## Ti2NbMo2Sb4 in C2/m
DFT (r2SCAN) results
theoretical electronic band gap: 0.00 eV